{"formula": "aqueous cleavage of the Si-O bond of Si(OH)2-O in the ring Si(OH)2O(SiH2O) (a cluster model of strained SiO2) by HO2⁻ (keeping its O-O bond)", "case": "associative pathway, 3 additional explicit waters, etchant concentration 1 mol/L", "xc": "r2SCAN-D4/SMD//B3LYP-D4", "remark": "this method missed its lab check; another of the molecules may react from a side branch more easily", "activation free energy at 25 °C (largest rise from the reactants or any earlier minimum) [kJ mol⁻¹]": 31.4, "base-10 logarithm of the per-bond Eyring rate in s⁻¹ at 25 °C and an etchant concentration of 1 mol L⁻¹": 7.3}
{"formula": "diamond cubic Si", "sg": "Fd-3m", "case": "Al_Si–Al_Si center, total spin moment of 0 μB in the 0 charge state and 1 μB in the -1 charge state", "xc": "HISS + one-dimensional multiphonon theory with HSE06 coupling", "remark": "from an extrapolated curve; such values missed their lab check badly, and real capture can be far faster", "electron-capture cross section of the 0 charge state at 300 K, direct multiphonon process [cm²]": 3.4e-17}
{"formula": "4H-SiC", "sg": "P6_3mc", "case": "Rh_Si center, 4H, q = -1, S = 1, Si(h) site, approx. Cs symmetry", "xc": "HSE06", "remark": "the ground state is unsure", "net spin magnetization summed over all C sites [electrons]": 0.75, "net spin magnetization summed over all Rh sites [electrons]": 0.92, "net spin magnetization summed over all Si sites [electrons]": 0.32}
{"formula": "ordered Hf0.5Zr0.5O2", "sg": "Pc", "case": "Ti_Hf–Mg_Hf center, polar orthorhombic phase, Hf and Zr in alternate (001) planes, charge -1, spin 1/2, about C1 symmetry, nucleus: Zr with 7 O at 2.03 to 2.29 Å, 2.29 Å from the atom with the most spin", "xc": "HSE06", "remark": "this charge is never the stable one; the isotropic part is numerically unsure by about 3 MHz; the isotropic part lacks core polarization", "a_iso(⁹¹Zr) [MHz]": 9.51}
{"formula": "low-cristobalite SiO2(101) (single-silanol coverage: 4.9 nm⁻²)", "case": "band of the O-H stretch of OH bonded to La and Si (one mode per cell) at the reacting site before the step La-O-H* + HfCl4 → La-O-HfCl3* + HCl (earlier: LaCp3 binds at O-H and loses Cp as CpH, then H2O replaces the grafted group's Cp with OH, releasing CpH (twice)), computational cell 1.6 nm² in area", "xc": "rev-vdW-DF2", "remark": "not checked against measurements; other bonds also changed, which the equation doesn't show", "surface-normal component of the infrared intensity per cell [km/mol]": 7.3}
{"formula": "α-AlF3, (11-20) surface", "case": "ligand transfer F* + Hacac → acac* + HF, which hands acac to a top Al atom (originally bonded to 5 F), periodic surface cell, 1.39 nm² in area", "xc": "RPBE//r2SCAN+rVV10", "remark": "r2SCAN+rVV10 missed its lab check on barriers; a lower path may exist; the product has a lower form; the saddle may be that of another motion", "overall energy barrier, desorption included (largest energy rise from any state to any later state) [eV]": 0.93}
{"formula": "gaseous SbCl3(SMe2)", "case": "name: trichloro(dimethyl sulfide)antimony", "xc": "ωB97M-V//ωB97X-D3(BJ)", "remark": "not checked against measurements", "vertical ionization potential [eV]": 9.00, "IP_ad (cation is a complex of weakly interacting fragments) [eV]": 8.35, "vertical electron affinity [eV]": 0.23, "adiabatic EA [eV]": 1.70, "VDE of the anion [eV]": 3.51}
{"formula": "corundum (Al2O3)", "case": "F_O–F_O center, charge -1, spin 1/2, about C1 symmetry, nucleus: Al with 1 F at 1.89 Å and 2 O at 1.89 to 1.93 Å, with the most spin", "xc": "PBEsol on HSE06 geometries", "remark": "this charge is never the stable one", "aluminum-27 nuclear quadrupole coupling eQV_zz/h [MHz]": 12.8, "Voronoi spin population of the atom [electrons]": 0.229}
{"formula": "Ru(0001) with 1 ML of H in fcc sites", "case": "N atom (in a molecule with no bond to the surface; bonded to 2 C and Si) of intact adsorbed trimethyl(pyrrolidino)silane, at a coverage of 0.99/nm²", "xc": "r2SCAN on r2SCAN+rVV10 geometries", "remark": "the hole is probably overscreened in this small cell", "final-state Bader charge of N, including the core-hole charge [e]": -1.30, "Bader electrons gained by the adsorbate upon core-hole creation (overestimates the charge transfer)": 0.24}
{"formula": "180° domain wall on (010) in polar orthorhombic (Pca21) Zr0.964Si0.036O2", "case": "tetragonal pattern flipped at the wall, polar layers unshifted, local structure as in the Pbca phase, one random solid-solution snapshot, N = 168 sites", "xc": "r2SCAN on r2SCAN+rVV10 geometries", "remark": "not checked against measurements; a lower form on the path isn't counted", "domain wall energy [mJ/m²]": 21}
{"formula": "amorphous In-Ga-Zn oxide (In:Ga:Zn = 10:1:1)", "case": "O atom (of a hydroxyl; neighbours In at 2.14 Å (which has 5 O), In at 2.20 Å (6 O); H at 0.977 Å; 0.98 Å from the defect) at interstitial H (charge +1; as a hydroxyl; nearest metals In at 2.6 Å, Ga at 2.7 Å, In at 2.7 Å, In at 3.3 Å and In at 3.4 Å)", "xc": "r2SCAN ΔSCF", "remark": "a learned potential made the glass; includes a lasting rearrangement of the glass; without the cell's charged background, about 0.2 eV higher per unit of positive charge", "oxygen 1s core-level binding energy minus its mean value in the film without defects [eV]": 1.53}
{"formula": "hexagonal La2O3", "sg": "P-3m1", "case": "Hf on La's site next to a vacancy of O, charge 0, spin 1/2, on the O site with 4 La at a mean 2.39 Å, about Cs symmetry, nucleus: La with 7 O at 2.36 to 2.70 Å, 3.76 Å from the atom with the most spin", "xc": "r2SCAN on HSE06 geometries", "remark": "this charge is never the stable one", "Voronoi spin population of the atom [electrons]": 0.020}
{"formula": "amorphous phase of Hf2Si2O5N2", "case": "reaction Hf-O + HCl → Hf-Cl + H-O of one molecule with one Hf-O bond, typical-bond average, N = 3", "xc": "PBE0-D3(BJ) on r2SCAN+rVV10 geometries", "remark": "the same calculation in r2SCAN+rVV10 missed its lab check on reaction energies; a learned potential made the glass; the search is unsure in glasses with a metal; many such bonds gave no path; at some sites the attacked bond doesn't fully break; at some sites it includes a lasting rearrangement of the glass", "energy change on reaction, starting from the free gas and the gas-free glass (negative when favoured) [eV]": -0.03}
{"formula": "Se-doped BAs (F-43m, 3.12% of As sites substituted, 1.1×10²¹ cm⁻³)", "case": "non-SOC calculation, ordered array of neutral impurities, host at its undoped r2SCAN lattice constants", "xc": "LAK on r2SCAN geometries", "remark": "not checked against measurements", "Fermi level position above the conduction band edge of the undoped host in the rigid-band approximation (RBA) at the same electron count [eV]": 0.292, "rigid-band DOS at E_F of the host at the same n-type carrier concentration [per eV per cm³]": 6.6e+21}
{"formula": "diffusion of the pair of substitutional Ti and a vacancy on Al sites along the coincidence interface of Al3Sc(111) with Ti-terminated TiN(111)", "case": "lattices matched 1:4 by surface cells, in-plane rotation 0°, TiN lattice strained to fit by -3.4% and -3.4%", "xc": "RPBE", "remark": "the same calculation in r2SCAN missed its lab check; an idealized interface; not relaxed in its magnetic state", "diffusion barrier along [10-1] [eV]": 1.12, "diffusion barrier along [-12-1] [eV]": 1.12, "lowest activation energy for migration along the boundary minus that in the bulk [eV]": 0.11, "migration barrier in the easiest direction minus the bulk's, plus the segregation energy [eV]": 0.31}
{"formula": "breaking of the Si–N bond by two molecules of aqueous HF in a Si(OH)2F-NHSiH3 cluster representing silicon nitride", "case": "associative route in 1 M pre-associated etchant with 3 extra explicit solvent waters", "xc": "ωB97M-V/SMD//B3LYP-D4", "remark": "this method missed its lab check", "complexation free energy at 25 °C (reactant complex minus separated reactants) [kJ mol⁻¹]": 20.5, "G_rel of the 1st TS (forming Si–F bond, 25 °C, zero at separated reactants) [kJ mol⁻¹]": 39.7, "G_rel of the intermediate (adduct, 25 °C, separated reactants as reference) [kJ mol⁻¹]": -13.7, "G(TS2) − G(separated reactants) for the Si–N bond-breaking step at 25 °C [kJ mol⁻¹]": -4.9, "ΔG_PC relative to isolated reactants (T = 25 °C) [kJ mol⁻¹]": -64.3}
{"formula": "zinc-blende CdTe", "sg": "F-43m", "case": "Pd on Cd's site, net spin 3 μB at charge +1 and 2 μB at charge 0", "xc": "r2SCAN", "remark": "such values missed their lab check", "PL FWHM (0 K, electron capture, initial charge +1) [eV]": 0.10}
{"formula": "lone Ta adatom at a step of Ir(100) whose edge runs along a close-packed row", "xc": "transition-state theory on r2SCAN+rVV10", "remark": "this method missed its lab check on barriers", "interlayer mass-transport rate per path, hopping mechanism, downward, at 25 °C [s⁻¹]": 5.9e-27, "interlayer mass-transport rate per path, hopping mechanism, downward, at 100 °C [s⁻¹]": 3.5e-19, "interlayer mass-transport rate per path, hopping mechanism, downward, at 250 °C [s⁻¹]": 2.5e-10, "interlayer mass-transport rate per path, hopping mechanism, downward, at 400 °C [s⁻¹]": 2e-05}
{"formula": "Y-doped monoclinic HfO2 (P21/c) with Y on 6.25% of cation sites and charge-compensating vacancies on 1.56% of O sites", "case": "epitaxial constraint: polar phase (001), biaxial strain +3%, orientation of lowest energy for this phase, 1 SQS, Hf30Y2O63", "xc": "HSE06 on r2SCAN+rVV10 geometries", "remark": "not checked against measurements", "highest occupied electronic level measured from that of the polar Pca2_1 film, with energies lined up at the anions [eV]": 0.07, "CBM position referenced to the CBM of the polar Pca21 film, using anion alignment [eV]": 0.20}
{"formula": "clean Al(111)", "case": "ordered monolayer of the thiol C2H6S (R-SH → RS* + ½ H2, R = ethyl)", "xc": "BEEF-vdW on rev-vdW-DF2 geometries", "remark": "this kind of calculation missed its lab check", "surface density that minimises the energy per adsorbed molecule (3.63, 4.15 and 4.84 compared) [molecules/nm²]": 3.63}
{"formula": "an O vacancy near the interface of Al2O3 on Si(001)", "case": "5.3 Å into the amorphous Al2O3 from interface 2, the lower (001) face of Si against Al2O3, at a site bonded to 3 Al", "xc": "HSE06", "remark": "one site in one model; this method missed its lab check", "isotropic HFCC (27Al) of the atom with the largest spin population, charge state +1 [MHz]": 1283.5}
{"formula": "O-vacancy–H complex, i.e. one H sitting in V_O, in a-In2O3 (150 atoms per supercell)", "xc": "r2SCAN", "remark": "a learned potential made the glass; not checked against measurements", "standard deviation over vacancy sites of the energy change per H on trapping H from H2 gas, charge 0 for the empty and +1 for the filled vacancy, Fermi level at the conduction band minimum (CBM) [eV]": 0.64, "standard deviation over vacancy sites of the energy change per H on trapping H from H2 gas, charge +2 for the empty and +1 for the filled vacancy, Fermi level at the conduction band minimum (CBM) [eV]": 0.23}
{"formula": "amorphous HfO2 with 6.7 OH per nm²", "case": "surface O atom (bonded to H and 3 Hf; donating an H bond to Cl; 2.5 Å below the adsorbate-free surface's top heavy atom) beside intact adsorbed SiMeCl3, coverage 0.84 per nm²", "xc": "HSE06 ΔSCF on r2SCAN+rVV10 geometries", "remark": "its lab check passed, but had no case like this; one small patch, and a learned potential made the glass; at best metastable, as a reacted form is lower; a bond of the surface opens", "O 1s BE (vs. E_vac of the adsorbate-free surface, one-point calibration to experiment) [eV]": 536.78, "O 1s core-level shift with respect to the substrate line [eV]": 2.44}
{"formula": "attack by H2O2, with retention of its O–O bond, that ruptures the Sc–O bond of a Sc(OH)2(H2O)-OSc(OH)2(H2O) cluster representing Sc2O3 in aqueous medium", "case": "explicit solvation by 3 extra H2O, etchant conc. 1 M, alternate mechanism to the lowest found, via initial addition of the new ligand to the metal", "xc": "PBE0-D3(BJ)/SMD//B3LYP-D4", "remark": "this method missed its lab check; the metal has fewer neighbors than in many solids, so may react far more easily than its film; the metal may hold too few waters; ωB97M-V's barriers on metals are below measured ones; forms with a further bridge, which can be much lower, were left out", "activation free energy at 25 °C (largest rise from the reactants or any earlier minimum) [kJ mol⁻¹]": 52.2}
{"formula": "initially clean Mo(100) surface with S at a coverage of 5.1 × 10¹⁴ cm⁻²", "case": "recoil ejection of S from the surface, outermost S atom with 5 S-Mo bonds to the surface, 7.471 eV recoil along the outward surface normal, 0.79 nm² cell, 0 K, single trajectory", "xc": "r2SCAN molecular dynamics", "displacement of S along the outward surface normal after 96.02 fs [Å]": 3.53}
{"formula": "clean rutile TiO2(110) surface", "case": "Al atom (in C2H6Al; bonded to 2 C, and to 2 O of the surface) of the adsorbed product of the step AlMe3 → AlMe2* + Me*, at a coverage of 0.87/nm²", "xc": "r2SCAN+rVV10", "remark": "the product may have lower forms", "length of the shortest aluminum–carbon bond [Å]": 1.95, "d_max(Al–C) [Å]": 1.98, "shortest adsorbate–surface Al–O distance [Å]": 1.87, "max. Al-O bond length (adsorbate-substrate) [Å]": 1.88, "vertical position with respect to the top non-H surface atom prior to adsorption [Å]": 1.3}
{"formula": "O on B's site beside O on N's site in free-standing monolayer h-BN", "xc": "HSE06", "remark": "the same atoms are lower as another defect; such values missed their lab check", "(+1/0) donor level above the valence band [eV]": -0.10, "Fermi-level position of the +1/0 charge-state transition, with the vacuum level as zero [eV]": -6.66, "(0/-1) acceptor level above the valence band [eV]": 4.83, "Fermi-level position of the 0/-1 charge-state transition, with the vacuum level as zero [eV]": -1.74}
{"formula": "gaseous P(NEt2)(OH)", "case": "name: (diethylamido)(hydroxo)phosphorus", "xc": "ωB97M-V//ωB97X-D3(BJ)", "remark": "not checked against measurements", "adiabatic EA [eV]": 0.57}
{"formula": "SiH3Cl adsorbed on Si-terminated PtSi(011) (axes b < a < c) precovered with 3.8 CH3 per nm²", "case": "slab area 1.58 × 10⁻¹⁴ cm² per cell", "xc": "optB88-vdW//rev-vdW-DF2", "remark": "the same calculation in rev-vdW-DF2 missed its lab check on clean surfaces", "ΔE_ads (negative for stable adsorption) [eV]": -0.46, "ΔE_ads relative to the clean surface (positive = weaker adsorption) [eV]": -0.06}
{"formula": "the reaction Ti(cyclo[CCHCHCHCHCH])* → Ti* + cyclo[CCHCHCHCHCH]* on Si/Ti-terminated C54-TiSi2(131) (axes a < b < c)", "xc": "harmonic transition-state theory on rev-vdW-DF2", "remark": "this method missed its lab check on barriers", "base-10 logarithm of the forward reaction rate constant in s⁻¹ at 200 °C": -4.6, "base-10 logarithm of the forward reaction rate constant in s⁻¹ at 300 °C": -1.5, "base-10 logarithm of the forward reaction rate constant in s⁻¹ at 400 °C": 0.7, "log10 k_b (s⁻¹ per site, unit coverages) at 300 °C": 5.7}
{"formula": "the aqueous cleavage of the Ge-O bond of Ge(OH)3-OGe(OH)3 (a cluster model of GeO2) by F⁻", "case": "6 further explicit waters, etchant at 1 mol/L, associative path", "xc": "ωB97M-V/SMD//B3LYP-D4", "remark": "this method missed its lab check", "contribution of the gas-phase electronic energy to Δ‡G at T = 25 °C [kJ mol⁻¹]": 60.5, "ΔΔG‡_solv (continuum model, 25 °C) [kJ mol⁻¹]": 1.5, "zero-point component ΔE_ZPE of the Gibbs activation energy at 25 °C [kJ mol⁻¹]": -4.4, "thermal enthalpy contribution to the Gibbs free energy of activation at 25 °C [kJ mol⁻¹]": -1.4, "entropy term (-TΔS) of the free energy barrier at 25 °C [kJ mol⁻¹]": 1.2}
{"formula": "SiO2 on Si(110)", "case": "Si dangling bond (backed by three O) with added F (charge 0; 4.6 Å into the amorphous SiO2 from the interface; nearest its centre are F at 0.8 Å, Si at 0.8 Å and O at 2.0 Å) in a stack", "xc": "PBEsol on HSE06 geometries", "remark": "atoms' shifts narrowly missed their lab check; one small model of the interface", "initial-state Si 2p binding energy shift due to the defect, for a single atom 0.8 Å from the defect centre [eV]": 0.64, "defect-induced initial-state O 1s binding-energy shift averaged over 3 atoms 2.0 Å from the defect center [eV]": 0.15, "initial-state O 1s binding energy shift due to the defect, for a single atom 3.0 Å from the defect centre [eV]": -0.03, "initial-state Si 2p binding energy shift due to the defect, for a single atom 3.0 Å from the defect centre [eV]": 0.05, "initial-state O 1s binding energy shift due to the defect, for a single atom 3.3 Å from the defect centre [eV]": -0.09, "initial-state Si 2p binding energy shift due to the defect, for a single atom 3.4 Å from the defect centre [eV]": 0.07}